DFT results

According to DFT-PBE, MgAgSn in F-43m has a bulk modulus B0 of 56 GPa. According to DFT-r2SCAN, SrRh4SnAs2 in P4/mmm (spin polarization neglected) has a bulk modulus B0 of 102 GPa. According to DFT-PBE, Ti2Rh6B in Fm-3m has a bulk modulus B0 of 231 GPa. According to DFT-PBE, Sm2MnN3 in Immm has a bulk modulus B0 of 159 GPa. At the DFT-r2SCAN level, high-pressure cubic PdF2 shows a bulk modulus B0 of 117 GPa. According to DFT-r2SCAN, UCo2BeSi in P4/nmm has a bulk modulus B0 of 147 GPa. According to r2SCAN+rVV10, Th(PO4)Cl in P21/c has a bulk modulus B0 of 81 GPa. According to DFT-r2SCAN, B32 LiAl has a bulk modulus B0 of 50 GPa. At the DFT-r2SCAN level, B4AsP3 in P-43m shows a bulk modulus B0 of 162 GPa. At the r2SCAN+rVV10 level, HgAsO3 in P-31m shows a bulk modulus B0 of 106 GPa. At the DFT-r2SCAN level, NpB2 in P6/mmm shows a bulk modulus B0 of 160 GPa. At the r2SCAN+rVV10 level, La4Y2Pb2C in I4/mmm shows a bulk modulus B0 of 53 GPa. At the DFT-r2SCAN level, W2RhIr2B5 in Imm2 shows a bulk modulus B0 of 311 GPa. According to DFT-r2SCAN, Rh3AgZn4 in P4/mmm has a bulk modulus B0 of 170 GPa. At the DFT-r2SCAN level, Co4Ga4Ge in R-3m shows a bulk modulus B0 of 176 GPa. At the DFT-PBE level, L12 TaIr3 shows a bulk modulus B0 of 326 GPa. At the r2SCAN+rVV10 level, CaCuP in P63/mmc shows a bulk modulus B0 of 83 GPa. According to DFT-r2SCAN, PbCdF4 in P4/mmm has a bulk modulus B0 of 93 GPa. According to DFT-r2SCAN, NaSiH3 in Cm has a bulk modulus B0 of 14 GPa. According to DFT-PBE, Ta6SnSb in Pm-3 has a bulk modulus B0 of 184 GPa. At the r2SCAN+rVV10 level, Zn2NiF6 in P-31m shows a bulk modulus B0 of 120 GPa. At the r2SCAN+rVV10 level, Ba2RhIrN2 in P42/mnm shows a bulk modulus B0 of 105 GPa. At the DFT-r2SCAN level, ScCoSb in Pnma (spin polarization neglected) shows a bulk modulus B0 of 115 GPa. At the r2SCAN+rVV10 level, Cs2LiCo(CN)6 in Fm-3m shows a bulk modulus B0 of 32 GPa.